## ZnSrBaTeO6 (#8)
SG4 results
remark: doubtful: it includes the strain energy of another functional's geometry
ΔE_mix vs. C2/m Sr2ZnTeO6 and C2/m Ba2ZnTeO6: 10.37 meV atom⁻¹

## rock-salt calcium telluride (#225), at 1.5 GPa
HISS results
calculated Eg (direct): 3.862 eV

## CuNi2Al3 (P4/mmm)
PET-OMAD-S (machine-learned potential) results
lowest ω_opt(Γ) (< 0 if imaginary): 129.4 cm^-1

## Al2Li2SeS3 (#5)
DFT-PBEsol results
average high-frequency dielectric constant: 4.593
long-wavelength index of refraction (isotropic average): 2.143